With r²SCAN, we obtain for As on Al's site in AlSb (F-43m) (neutral) a distance from As to Sb (the nearest Sb) of 2.78 Å, a stretching force constant between As and Sb (the nearest Sb) of 3.8 eV/Å², a distance from As to Sb (the 2nd to 4th nearest Sb) of 2.80 Å and a stretching force constant between As and Sb (the 2nd to 4th nearest Sb) of 3.3 eV/Å².